Computed values

monolayer NbOI₂ in the NbOI₂-type structure, at +4% strain along the halogen-bridged axis with the other axis held, in a form with no polar shift, on the polar form's lattice
functional: r2SCAN+rVV10
remark: not checked against measurements
energy relative to the polar form: 18.03 meV per 8-atom cell

monolayer TiOBr₂ in the NbOI₂ structure, in a form that is antipolar, with alternate rows of cells reversed, on the polar form's lattice
functional: DFT-LDA
remark: not checked against measurements
energy relative to the polar form: 1.7 meV per 8-atom cell

monolayer TaOCl₂ in the NbOI₂ structure, in a form with no polar shift, on its own relaxed lattice
functional: DFT-LDA
remark: not checked against measurements; it has no polar well
energy relative to the polar form: 0.0 meV per 8-atom cell

single layer of NbOI₂-structured TaOClI with Cl and I alternating on the bridging sites and the metal atoms paired across Cl, in a form with no polar shift, on its own relaxed lattice
functional: r2SCAN+rVV10
remark: not checked against measurements; it has no polar well
energy relative to the polar form: 0.0 meV per 8-atom cell

an NbOI2-type monolayer of HfOBr2, in a form with no polar shift, on the polar form's lattice
functional: r²SCAN
remark: not checked against measurements; it has no polar well
energy relative to the polar form: 0.0 meV per 8-atom cell

an NbOI2-type monolayer of NbOF2, in a form with no polar shift, on its own relaxed lattice
functional: r²SCAN
remark: not checked against measurements
energy relative to the polar form: 9.6 meV per 8-atom cell